Calculations on tetragonal PbTiO3 (P4mm) (at 16 GPa) with AM05 (remark: doubtful) yield a directionally averaged hole effective mass (harmonic mean) of 0.386 m_0.
Calculations on a freestanding sheet of Sb2AsPSe8 with r2SCAN meta-GGA yield a directionally averaged hole effective mass (harmonic mean) of 0.158 m_0.
Calculations on Bi3SbS6 (R3m, rhombohedral) with PBE+D3(BJ) yield a directionally averaged hole effective mass (harmonic mean) of 0.344 m_0.
Calculations on Cd7ZnSe8 (P3m1, trigonal) with PBE+D3(BJ) yield a directionally averaged hole effective mass (harmonic mean) of 0.196 m_0.
Calculations on BaPb3Al2Ta2O12 (I4mm) with r2SCAN+rVV10 (remark: doubtful) yield a directionally averaged hole effective mass (harmonic mean) of 0.915 m_0.
Calculations on KMgSb (P4/nmm, tetragonal) (under biaxial strain of -4.5% in the (001) plane) with PW91 (remark: doubtful) yield a directionally averaged hole effective mass (harmonic mean) of 0.468 m_0.
Calculations on a freestanding sheet of GeP with GLLB-SC yield a directionally averaged hole effective mass (harmonic mean) of 0.558 m_0.
Calculations on NaAuRe2O8 (I-4, tetragonal) (at p = 6 GPa) with DFT (PBEsol) (remark: doubtful) yield a directionally averaged hole effective mass (harmonic mean) of 3.716 m_0.